First-principles data

r²SCAN molecular dynamics run on Si(100)-(2×1) with Br-saturated dimers (1 Br on each dimer Si), one impact of a neutral 25 eV Br atom, θ_i = 0°, b = 0.93 Å from Br at +2.1 Å and 0.70 Å from Si at 0 Å relative to the top, T_slab = 0 K, depth positive below the host's top atom and negative above (remark: one trajectory, not a mean) finished: kinetic energy of the slab (at 577.8 fs) = 7.55 eV, kinetic energy of the slab (at 661.8 fs) = 6.99 eV